Calculated properties

rMS-RPBEl predicts that Ir2Si in P-62m has a calculated band gap of 0.0 eV.

PET-MAD-S 1.6 (machine-learned potential) gives LiAsN2 in I-42d a formation energy from the elements of -0.3 eV/atom.

DFT-r2SCAN predicts that TaRhNiMn in I-4m2 has a near-Fermi-level density of states (DOS, window half-width ≈ 0.4 eV) of 0.658 states/eV per atom and a largest on-site spin moment of 3.772 μB.

DFT-r2SCAN predicts that Rb2Pb2STe2 in C2/m has an average ε∞ of 6.191 and a directionally averaged long-wavelength refractive index of 2.488.

DFT-PBEsol predicts that L10 VRh (at the lattice parameters of VPt) has a near-Fermi-level density of states (DOS, window half-width ≈ 0.2 eV) of 1.211 states/eV per atom, a mean magnitude of the group velocity on the Fermi surface of 4.334 10⁵ m/s and a largest on-site spin moment of 0.000 μB.

SevenNet-l3i5 (machine-learned potential) predicts that Cu3Sn4 in C2/m has a volume per atom of 21 Å3/atom.

BEEF-vdW predicts that La2Al2SeS3 in Cm has a hole eff. mass (directional harmonic avg.) of 0.389 m_0, a shear modulus (VRH average) of 37.71 GPa, a Young's modulus (Voigt–Reuss–Hill average) of 93.62 GPa, a largest normal-mode wavenumber at the simulation cell's Brillouin-zone center of 372.7 cm-1, a mixing enthalpy with respect to Pm LaAlSe2 and Pm LaAlS2 of 22.22 meV/atom and a ν (Hill average) of 0.241.

HSE06+D3(BJ) predicts that ScBiSb2Se2Te4 in Pm has a calculated band gap of 1.0 eV.

optPBE-vdW gives HfTiNb2Se8 in C2/m a near-Fermi-level density of states (DOS, window half-width ≈ 0.4 eV) of 0.527 states/eV per atom.

PET-OMat-S (machine-learned potential) predicts that Pt2Ag3 in R-3m has a C44 of 29.22 GPa, a ν (Hill average) of 0.349, a longitudinal sound velocity vl (polycrystalline) of 3.799 km/s, a vt (polycrystal) of 1.831 km/s and an elastic-constant Debye temperature TD of 240.2 K.

DFT-r2SCAN predicts that CaCdAg4S4 in C2/m has a volume per atom of 20 Å3/atom.

DFT-r2SCAN gives Cd2HgZnTe4 in Cm a calculated min. direct gap of 0.747 eV.

AM05 gives RuCo2Ga3 in P4/mmm (remark: doubtful: it includes the strain energy of another functional's geometry) a formation energy from the elements of -0.3 eV/atom.

DFT (LDA) predicts that MnFe2Co3 in P4/mmm has a near-Fermi-level density of states (DOS, window half-width ≈ 0.2 eV) of 0.836 states/eV per atom, a spin polarisation in the vicinity of the Fermi level of -0.65 % and a largest on-site spin moment of 2.874 μB.

N12 predicts that Zr2GaC in R3m has a calculated band gap of 0.0 eV.

HSE06+D3(BJ) predicts that Au2BrI in P-421m ([110] axis strained uniaxially by +1%) (remark: doubtful: it relaxed to a cell whose proportions differ from the given one's by over 8%; without LO-TO splitting) has a top zone-centre optical mode of 239 cm-1.